First-principles data

Rh5Hf4Sc in P4/mmm; PET-MAD-S 1.6 (machine-learned potential) (remark: without LO-TO splitting); highest optical phonon frequency at Γ 242 1/cm
Sn4Cu4Pd3Ni5 in Pmmm; MACE-MPA-0 (machine-learned potential); polycrystalline shear modulus in the Voigt-Reuss-Hill approximation 51.72 GPa; Hill Young's modulus E_H 138.0 GPa; ω_max(Γ) of the simulation cell 202.4 1/cm; Pd2CuSn–Ni2CuSn mixing energy (Pmmm endmembers as reference) 24.10 meV per atom; Poisson's ratio from the Hill-averaged bulk and shear moduli 0.334; longitudinal acoustic velocity (polycrystalline average) 4.616 km/s
AuFrSe in Cmcm, point defect V_Au⁰, 24-atom cell, from the pure elements; PBEsol; energy of formation 1.00 eV
InBaLiCl6 in P312, point defect O_i⁰, 27-atom cell, from the pure elements; MACE-MPA-0 (machine-learned potential); energy of formation 0.48 eV